| compound | space group | case | functional | result |
|---|---|---|---|---|
| W$_{16}$Ta$_{16}$O$_{87}$Te | R3m | - | r2SCAN+rVV10 | V/N 16 A^3/atom |
| BiHg$_2$K$_{12}$Te$_5$ | R-3m | - | DD-r2SCANH with spin-orbit coupling | minimum direct energy gap less the fundamental gap with the dielectric-dependent hybrid DD-r²SCANH 0.14 eV |
| Y2PdN | Cmcm | (150) surface | DFT-LDA | work function φ 3.2 eV |
| Hf6Ga3Ge7Te2 | I-4m2 | - | r2SCAN+rVV10 | shear elastic modulus 71 GPa; Young's modulus E 174 GPa |
| ScAu$_3$O$_6$ | R-3m | Cr substitutional on Au | r2SCAN, against HSE06's band edges | acceptor level position above E$_v$ 2.49 eV; energy separation between the deepest defect level and the nearest band edge 0.62 eV |
| CdMgO$_2$(10-14) | R-3m | - | DFT (r2SCAN) | ionization potential 5.1 eV |
| Be$_2$TeSe(010) | Pna2$_1$ | - | r2SCAN+rVV10 | E$_{surf}$ 0.6 J m⁻² |
| Nb3MoBS4 | I4/mcm | (100) surface | DFT (r2SCAN) | work function φ 5.5 eV |